| Compound | Symmetry | Case | Theory | Remark | Result |
|---|---|---|---|---|---|
| triclinic Mg5Ga4Al4 intermetallic | P-1 | - | HSE06 | - | density of electronic states g(E) within roughly 0.4 eV on either side of the Fermi level 0.325 states/eV per atom |
| tetragonal Ti2VC3 (titanium vanadium carbide) | I4/mmm | N incorporated on the C sublattice (N_C) (next to 5 Ti and 1 V), 6.67% N | PBEsol | - | density of electronic states g(E) within roughly 0.4 eV on either side of the Fermi level 0.375 states/eV per atom |
| monoclinic Zr4NiSi4 (zirconium nickel silicide) | C2/m | neutral Si vacancy (V_Si) (9-fold site), 27-atom cell | HISS | doubtful: the average over energy may be far from the value at the Fermi level itself, and can even change the other way | density of electronic states g(E) within roughly 0.4 eV on either side of the Fermi level 0.417 states/eV per atom |
| Ni3Sn-type SnMn3 | - | Au incorporated on the Sn sublattice (Au_Sn), 1 in 6 | PBEsol | - | density of electronic states g(E) within roughly 0.4 eV on either side of the Fermi level 1.306 states/eV per atom; electron spin polarization in an energy window around EF 46.00 %; total spin magnetic moment of the cell 23.42 μ_B; max. atomic spin moment ms 1.595 μ_B |